Calculated properties

[r2SCAN] Al2BaIn2 (space group I4/mmm, No. 139): ⟨V_Bader⟩(Ba) = 28.2 Å^3, ⟨V_Bader⟩(In) = 30.5 Å^3, ⟨V_Bader⟩(Al) = 22.1 Å^3
[r2SCAN] AuCa6NPd2 (space group P21/c, No. 14): ⟨V_Bader⟩(Ca) = 15.7 Å^3, ⟨V_Bader⟩(Pd) = 45.0 Å^3, ⟨V_Bader⟩(Au) = 43.8 Å^3, ⟨V_Bader⟩(N) = 21.7 Å^3
[r2SCAN+rVV10] BaPb5S6 (space group C2/m, No. 12): ⟨V_Bader⟩(Ba) = 25.9 Å^3, ⟨V_Bader⟩(Pb) = 24.9 Å^3, ⟨V_Bader⟩(S) = 29.4 Å^3
[r2SCAN+rVV10] Cl4Cs2Mg (space group Pnma, No. 62): ⟨V_Bader⟩(Cs) = 38.7 Å^3, ⟨V_Bader⟩(Mg) = 5.8 Å^3, ⟨V_Bader⟩(Cl) = 37.4 Å^3
[r2SCAN] KNaCmNbO5 (space group P4/nmm, No. 129): ⟨V_Bader⟩(K) = 20.1 Å^3, ⟨V_Bader⟩(Na) = 8.1 Å^3, average Bader volume of Cm = 16.9 Å^3, ⟨V_Bader⟩(Nb) = 10.3 Å^3, ⟨V_Bader⟩(O) = 15.9 Å^3
[r2SCAN] HfZrCu (space group Cmcm): ⟨V_Bader⟩(Hf) = 20.3 Å^3, ⟨V_Bader⟩(Zr) = 17.2 Å^3, ⟨V_Bader⟩(Cu) = 19.3 Å^3
[r2SCAN+U] F5GaMn (space group C2/c, No. 15): ⟨V_Bader⟩(Mn) = 10.1 Å^3, ⟨V_Bader⟩(Ga) = 6.4 Å^3, ⟨V_Bader⟩(F) = 14.6 Å^3
[r2SCAN] Al3ZnZr12 (space group P4/mmm, No. 123): ⟨V_Bader⟩(Zr) = 19.8 Å^3, ⟨V_Bader⟩(Zn) = 23.0 Å^3, ⟨V_Bader⟩(Al) = 24.3 Å^3